According to r2SCAN, Pt₄Al₄Si₃ (P4̄3m) has a crystallographic density Dx of 8.31 g/cm3, a ΔE vs. competing phases of 166 meV/atom, an E_coh of 5.33 eV/atom and a DOS at EF of 0.49 per eV per atom.

At the r2SCAN+rVV10 level, Cu2MgGeTe4 (Pmn21) shows a crystallographic density Dx of 5.44 g/cm3, a ΔE vs. competing phases of 37 meV/atom and an E_coh of 3.32 eV/atom.

According to r2SCAN+rVV10, CsI₂ (P4/mmm) (spin polarization neglected) has a crystallographic density Dx of 3.97 g/cm3, an E_coh of 2.38 eV/atom and a DOS at EF of 0.154 per eV per atom.

At the r2SCAN level, MgPt₂Al₂ (P3̄m1) shows a crystallographic density Dx of 9.33 g/cm3, a ΔE vs. competing phases of 31 meV/atom and a DOS at EF of 0.31 per eV per atom.

At the r2SCAN level, Hf₃O (P6₃/mmc) shows a crystallographic density Dx of 13.28 g/cm3, a ΔE vs. competing phases of 144 meV/atom, an E_coh of 6.80 eV/atom and a DOS at EF of 0.74 per eV per atom.

According to r2SCAN+rVV10, AlPS₄ (aluminum thiophosphate) (I4̄) has a crystallographic density Dx of 2.33 g/cm3, a ΔE vs. competing phases of -15 meV/atom and an E_coh of 3.95 eV/atom.

At the r2SCAN+rVV10 level, PdTeBr₂ (P1̄) shows a crystallographic density Dx of 6.09 g/cm3, a ΔE vs. competing phases of -5 meV/atom and an E_coh of 2.91 eV/atom.

At the r2SCAN+rVV10 level, TlNi₂S₃ (R3̄m) shows a crystallographic density Dx of 6.13 g/cm3, a ΔE vs. competing phases of -5 meV/atom and an E_coh of 4.06 eV/atom.

According to PBE, ZrCu (Pm3̄m) has a crystallographic density Dx of 7.33 g/cm3, a ΔE vs. competing phases of 52 meV/atom, an E_coh of 4.98 eV/atom and a DOS at EF of 1.33 per eV per atom. Experiment gives ZrCu (amorphous, metallic glass) a density of 7.33 g/cm³.

According to r2SCAN, Ca3Zn6Ga5 (Imm2) has a crystallographic density Dx of 5.53 g/cm3, a ΔE vs. competing phases of 45 meV/atom, an E_coh of 2.46 eV/atom and a DOS at EF of 0.30 per eV per atom.

At the r2SCAN+rVV10 level, La₂Th₂TlSb₃ (P4/mmm) shows a crystallographic density Dx of 8.17 g/cm3, an E_coh of 5.05 eV/atom and a DOS at EF of 0.365 per eV per atom.

At the PBEsol level, LiMg₂Au (Fm3̄m) shows a crystallographic density Dx of 6.07 g/cm3 and a DOS at EF of 0.33 per eV per atom.

At the r2SCAN+rVV10 level, PbIBr (lead bromide iodide) (Pnma) shows a crystallographic density Dx of 7.00 g/cm3 and an E_coh of 2.90 eV/atom.

According to r2SCAN+rVV10, PbMgF₆ (R3̄) has a crystallographic density Dx of 5.47 g/cm3, a ΔE vs. competing phases of -23 meV/atom and an E_coh of 4.07 eV/atom.

At the r2SCAN level, CaAl₃B (I4mm) shows a crystallographic density Dx of 2.66 g/cm3, a ΔE vs. competing phases of 135 meV/atom and a DOS at EF of 0.17 per eV per atom.

According to r2SCAN+rVV10, UO₂Br₂ (uranyl bromide) (Cmmm) has a crystallographic density Dx of 5.73 g/cm3, a ΔE vs. competing phases of 70 meV/atom and an E_coh of 5.23 eV/atom.

At the r2SCAN level, AgInSiS₄ (I4̄) shows a crystallographic density Dx of 3.71 g/cm3, a ΔE vs. competing phases of 2 meV/atom and an E_coh of 3.77 eV/atom.

At the r2SCAN+rVV10 level, TiSnO₄ (I4̄m2) shows a crystallographic density Dx of 5.09 g/cm3, a ΔE vs. competing phases of 95 meV/atom and an E_coh of 5.87 eV/atom.

At the r2SCAN+rVV10 level, CsSc₅Te₈ (C2/m) (spin polarization neglected) shows a crystallographic density Dx of 5.16 g/cm3 and an E_coh of 4.48 eV/atom.

According to r2SCAN, ScPtZn (Pnma) has a crystallographic density Dx of 9.82 g/cm3, a ΔE vs. competing phases of 25 meV/atom, an E_coh of 4.72 eV/atom and a DOS at EF of 0.44 per eV per atom.

At the r2SCAN level, AcRu₂Ge₂ (I4/mmm) shows a crystallographic density Dx of 9.64 g/cm3, a ΔE vs. competing phases of -177 meV/atom, an E_coh of 5.48 eV/atom and a DOS at EF of 0.33 per eV per atom.

At the r2SCAN level, RbKWO₄ (C2/m) shows a crystallographic density Dx of 4.60 g/cm3, a ΔE vs. competing phases of 1 meV/atom and an E_coh of 5.36 eV/atom.

At the r2SCAN level, SrSnS₂ (R3̄m) shows a crystallographic density Dx of 4.24 g/cm3, a ΔE vs. competing phases of 102 meV/atom and an E_coh of 4.12 eV/atom.

At the r2SCAN+D4 level, RhGa₃ (Cmcm) shows a crystallographic density Dx of 8.59 g/cm3, a ΔE vs. competing phases of 141 meV/atom and a DOS at EF of 0.30 per eV per atom.